Compound  Symmetry  Theory  Result
orthorhombic CaY2Se4  Cmcm  r²SCAN+rVV10 shifted to the HSE06 gap  calculated onset above band gap 0.75 eV; onset of direct absorption at 10 per μm 3.14 eV; direct absorption at 589 nm 0.00 per μm; efficiency of an ideal solar cell 0.5 μm thick by direct absorption 9.1 %
Tl3MnIn3Br8  R-3m  r²SCAN+U+rVV10  net moment 0.00 μB per atom
orthorhombic BaAg2AuZn  Imm2  r2SCAN  interband ε2 (0.5 eV) 42; interband ε2 (0.75 eV) 30; interband ε2 (1 eV) 31; interband ε2 (1.25 eV) 25; interband ε2 (1.5 eV) 23; interband ε2 (2 eV) 13
orthorhombic Zr11Ni4Au9  Cmmm  r2SCAN  nearest neighbours (Zr–Ni) 2.64 Å; nearest neighbours (Ni–Au) 2.75 Å; nearest neighbours (Zr–Au) 2.85 Å
orthorhombic La2RhIrIn4  Amm2  r2SCAN  states at the Fermi level per eV per atom of its element (La 5d) 0.54; states at the Fermi level per eV per atom of its element (La 4f) 0.063; states at the Fermi level per eV per atom of its element (Rh 4d) 0.28; states at the Fermi level per eV per atom of its element (Ir 5d) 0.30; states at the Fermi level per eV per atom of its element (In 5s) 0.056; states at the Fermi level per eV per atom of its element (In 5p) 0.28
orthorhombic PbCl3  Pmmn  r²SCAN+rVV10  electrons per atom (filled shells, Pb 6s) 2.0; band centre from the Fermi level (filled shells, Pb 6s) -6.73 eV; electrons per atom (filled shells, Pb 6p) 1.2; electrons per atom (filled shells, Cl 3p) 5.3; band centre from the Fermi level (filled shells, Cl 3p) -2.75 eV
orthorhombic Au2ZnIn2  Pmmn  r2SCAN  nearest neighbours (Au–Zn) 2.74 Å; nearest neighbours (Au–In) 2.76 Å
monoclinic NiS2  P21/c  r²SCAN+rVV10  quadrupole coupling size (S) 31.1 MHz; highest NQR line (S) 16.1 MHz
rhombohedral Ta7Mo  R-3m  r2SCAN  interband ε2 (0.5 eV) 123; interband ε2 (0.75 eV) 59; interband ε2 (1 eV) 24; interband ε2 (1.25 eV) 14; interband ε2 (1.5 eV) 11; interband ε2 (2 eV) 12
hexagonal ScCo6Ge6  P-62m  r2SCAN  bulk modulus 173 GPa
CeAuGeH  P4/nmm  r2SCAN  net moment 0.00 μB per atom
monoclinic BiTeO4F  C2/m  r2SCAN  distance to the next valence band 0.18 eV
trigonal SrCa2Sc6O12  P-3  r²SCAN shifted to the HSE06 gap  refractive index at long wavelengths 1.98; electronic permittivity 3.91; refractive index at 589 nm 2.02; birefringence at long wavelengths 0.032; birefringence at 589 nm 0.034; Abbe number 39
triclinic C10H18N4O6  P-1  r²SCAN+rVV10  calculated band gap 4.67 eV
orthorhombic FeIr6Ga5  Immm  r2SCAN  states at the Fermi level 0.38 per eV per atom
MnAl2Ge  Cmcm  r2SCAN  largest spin moment within a sphere 1.91 μB
triclinic C13H13CuKN2O3S  P-1  r²SCAN+rVV10  electrons per atom (filled shells, S 3p) 4.3; band centre from the valence band top (filled shells, S 3p) -2.50 eV
monoclinic MnSb2N4H8S4  C2/c  r²SCAN+rVV10 shifted to the HSE06 gap  calculated onset above band gap 0.52 eV; onset of direct absorption at 10 per μm 3.23 eV; direct absorption at 589 nm 0.63 per μm; efficiency of an ideal solar cell 0.5 μm thick by direct absorption 13.9 %
tetragonal Y5AgAl4  P4/mmm  r2SCAN  permittivity at 633 nm (ε1) -1.5; permittivity at 633 nm (ε2) 28
Sc4AgAl  C2/m  r2SCAN  field gradient Vzz (Ag) 4.05 ×10²¹ V/m²; field gradient's asymmetry (Ag) 0.71; field gradient Vzz (Al) 0.55 ×10²¹ V/m²; field gradient's asymmetry (Al) 0.98; quadrupole coupling size (Al) 1.93 MHz; highest NQR line (Al) 0.513 MHz
orthorhombic C2H2O4Pb  P212121  r²SCAN shifted to the HSE06 gap + SOC  refractive index at 589 nm (along a) 1.92; refractive index at 589 nm (along b) 1.86; refractive index at 589 nm (along c) 1.89
orthorhombic Tm5Ni2In4  Pbam  r2SCAN  mean Bader basin volume (Tm) 17.2 Å³; mean Bader basin volume (Ni) 20.5 Å³; mean Bader basin volume (In) 29.3 Å³
tetragonal CaMg2SbN  P4/mmm  r2SCAN  energy above hull 85 meV/atom; cohesive energy 3.48 eV/atom; density 4.02 g/cm³; formation energy with spin-orbit coupling -0.911 eV/atom
Sc6Zn23Ge  Fm-3m  r2SCAN  electrons per atom (filled shells, Sc 3d) 2.3; band centre from the Fermi level (filled shells, Sc 3d) -1.73 eV; electrons per atom (filled shells, Zn 3d) 10; band centre from the Fermi level (filled shells, Zn 3d) -7.70 eV; electrons per atom (filled shells, Ge 4s) 1.5; band centre from the Fermi level (filled shells, Ge 4s) -8.46 eV